{"formula": "rutile-type TiO2", "case": "(111) film strained 25% of the way to the lattice of RhO2, space group Imma, the ideal rutile cell's axes a ≤ b, single domain at 0 K and fixed strain", "xc": "DFT (PBEsol)", "remark": "the same calculation in r2SCAN+rVV10 missed its lab check; its symmetry isn't settled; undoped rutile TiO2 comes out much too soft", "avg. static dielectric constant κ": 371, "static relative permittivity along the film normal": 465, "static k-value in the a direction": 227, "b-axis static k value": 227, "total (ionic + electronic) dielectric constant in the c direction": 660}
{"formula": "Ce-doped m-Hf0.25Zr0.75O2 (P21/c), 3.12 cat% Ce", "case": "0 GPa, Zr24Hf7CeO64 quasirandom supercell, single configuration", "xc": "hybrid DFT (HSE06)", "εr^S (static, mean)": 19.1, "lowest principal low-frequency permittivity at constant strain, electronic plus ionic": 16.2, "intermediate principal component of the static permittivity tensor (clamped)": 19.7, "greatest principal value of the static relative permittivity tensor at zero strain change": 21.5}
{"formula": "O-deficient, Ba-doped monoclinic Hf0.5Zr0.5O2 (P21/c), 9.38% of cation sites holding Ba and 4.69% of O sites empty for charge neutrality", "case": "0 GPa, Zr15Hf14Ba3O61 quasirandom supercell, single configuration", "xc": "DFT (LDA)", "εr^S (static, mean)": 19.6, "lowest principal low-frequency permittivity at constant strain, electronic plus ionic": 16.5, "intermediate principal component of the static permittivity tensor (clamped)": 20.6, "greatest principal value of the static relative permittivity tensor at zero strain change": 21.6}
{"formula": "t-Hf0.5Zr0.5O2:Gd (P42/nmc) with 6.25% Gd on the cation sublattice and 1.56% charge-compensating V_O on the O sublattice", "case": "epitaxially strained to the (111) plane of the polar phase at +3% biaxial strain, in its own lowest-energy orientation, single Hf15Zr15Gd2O63 SQS", "xc": "r²SCAN+rVV10", "remark": "this method missed its lab check; the tetragonal cell is distorted, and is tetragonal only on average", "εr^S (static, mean)": 31.3, "clamped out-of-plane static dielectric constant, with the fourfold axis tilted about 55° from the normal": 23.6, "lowest principal low-frequency permittivity at constant strain, electronic plus ionic": 22.1, "intermediate principal component of the static permittivity tensor (clamped)": 27.2, "greatest principal value of the static relative permittivity tensor at zero strain change": 44.6}
{"formula": "Ti-doped m-HfO2 (P21/c), 6.25 cat% Ti", "case": "epitaxially strained to the (111) plane of the polar phase at +1% biaxial strain, in its own lowest-energy orientation, single Hf30Ti2O64 SQS", "xc": "DFT (PBEsol)", "remark": "not checked against measurements; the monoclinic phase is strongly distorted", "εr^S (static, mean)": 32.1, "static permittivity normal to the film at fixed strain, with its long axis at about 55° to the film's normal, its twofold axis at about 55° to the film's normal and the normal within its acute angle": 22.9, "mean electronic dielectric constant": 5.05, "lowest principal low-frequency permittivity at constant strain, electronic plus ionic": 17.4, "intermediate principal component of the static permittivity tensor (clamped)": 27.2, "greatest principal value of the static relative permittivity tensor at zero strain change": 51.5}
{"formula": "(Y, V) co-doped monoclinic ZrO2 (P21/c) with 9.38% Y and 9.38% V on the cation sites", "case": "0 GPa, Zr26Y3V3O64 quasirandom supercell, single configuration", "xc": "DFT (r2SCAN)", "εr^S (static, mean)": 23.0, "lowest principal low-frequency permittivity at constant strain, electronic plus ionic": 17.9, "intermediate principal component of the static permittivity tensor (clamped)": 24.4, "greatest principal value of the static relative permittivity tensor at zero strain change": 26.7}
{"formula": "O-deficient, Sc-doped monoclinic HfO2 (P21/c), 12.5% of cation sites holding Sc and 3.12% of O sites empty for charge neutrality", "case": "0 GPa, Hf28Sc4O62 quasirandom supercell, single configuration", "xc": "DFT (r2SCAN)", "εr^S (static, mean)": 17.2, "lowest principal low-frequency permittivity at constant strain, electronic plus ionic": 14.8, "intermediate principal component of the static permittivity tensor (clamped)": 18.0, "greatest principal value of the static relative permittivity tensor at zero strain change": 18.8}
{"formula": "tetragonal P42/nmc Hf0.5Zr0.5O2 with Ti substituting 12.5% of the cations", "case": "0 GPa, Hf14Zr14Ti4O64 quasirandom supercell, single configuration", "xc": "hybrid DFT (HSE06)", "remark": "the same calculation in r2SCAN+rVV10 missed its lab check; the tetragonal cell is distorted, and is tetragonal only on average", "εr^S (static, mean)": 46.7, "lowest principal low-frequency permittivity at constant strain, electronic plus ionic": 19.6, "intermediate principal component of the static permittivity tensor (clamped)": 45.9, "greatest principal value of the static relative permittivity tensor at zero strain change": 74.7}